Sc₂V₃C₄ (I4/m, tetragonal) by DFT (r2SCAN) → shear modulus μ 144 GPa, E 346 GPa
CaUZr₂₂O₂₄N₁₆ (Pmm2, orthorhombic) by r²SCANh → mean atomic volume 14.4 Å³/atom
Mg₂Sb₃I (C2/c, monoclinic) by r²SCAN+rVV10 → mean atomic volume 33.1 Å³/atom
Y₂RuTe₂ (P3̄m1, trigonal), (101̄2)-oriented surface by r²SCAN+rVV10 → surface energy σ 0.26 J/m2